r2SCAN meta-GGA predicts that the Clᵢ defect in titanium diboride [P6/mmm] (most stable site, Cl next to 1 B and 3 Ti) has a shortest Cl-B distance of 1.71 Å, a shortest Cl-Ti distance of 2.11 Å and a distance of Cl from the nearest ideal B site of 1.24 Å.